* WTa6C7 (C2/m), neutral V_C center (site 3 of 4), 56-atom cell, from the pure elements: r2SCAN (remark: doubtful) formation energy E_f 0.35 eV
* Ga3Al2N2As3 (Cm), neutral As interstitial, 40-atom cell, from the pure elements: HSE06 (remark: doubtful: it includes the strain energy of another functional's geometry) formation energy E_f 2.21 eV
* Mg6AuBi2 (P-62m), neutral Mg vacancy (10-fold site), 27-atom cell, from the pure elements: LDA (remark: doubtful: it includes the strain energy of another functional's geometry) formation energy E_f 1.42 eV
* Al4Mg8Ca (C2/m), neutral O_i center, 26-atom cell, from the pure elements: SevenNet-0 (machine-learned potential) formation energy E_f -4.42 eV
* Tl2YRbCl6 (R3), neutral Y_i center, 30-atom cell, from the pure elements: PBEsol formation energy E_f 0.51 eV
* Al4Cu3AgLa2 (P-4m2), neutral Cu_Al center (site 3 of 3), 30-atom cell, from the pure elements: r2SCAN+SOC formation energy E_f 0.99 eV
* In5RuLa (P4/mmm), neutral La_In center (11-fold site), 28-atom cell, from the pure elements: PBEsol formation energy E_f 0.03 eV
* ZnPt3La4 (Pmm2), neutral V_Pt center (site 3 of 3), 32-atom cell, from the pure elements: PET-OMat-S (machine-learned potential) formation energy E_f 2.75 eV
* Zn2MgSe3 (I-4m2), neutral V_Mg center, 30-atom cell, from the pure elements: MACE-MPA-0 (machine-learned potential) formation energy E_f 3.44 eV
* GaTl2YI6 (R3), neutral Y_Tl center (site 1 of 2), 30-atom cell, from the pure elements: r2SCAN formation energy E_f 0.01 eV
* MnPd14Au (P4/mmm), neutral Au-on-Pd antisite (site 3 of 5), 32-atom cell, from the pure elements: HSE06 (remark: doubtful: it includes the strain energy of another functional's geometry) formation energy E_f -0.12 eV
* YLi2RbCl6 (R-3), neutral Cl_i center, 40-atom cell, from the pure elements: PBEsol formation energy E_f 0.74 eV
* Pd8MgCa3 (Cm), neutral Mg_Pd center (site 3 of 4), 36-atom cell, from the pure elements: PBEsol formation energy E_f -0.12 eV
* NiCoCaSi2 (I-4m2), neutral Ni_Si center, 25-atom cell, from the pure elements: r2SCAN formation energy E_f 1.78 eV
* YCuSi (Pmmm), neutral B interstitial, 24-atom cell, from the pure elements: PBEsol formation energy E_f 1.04 eV
* AuMg3N (Pm-3m), neutral V_Au center, 40-atom cell, from the pure elements: rev-vdW-DF2 (remark: doubtful: it includes the strain energy of another functional's geometry) formation energy E_f 1.97 eV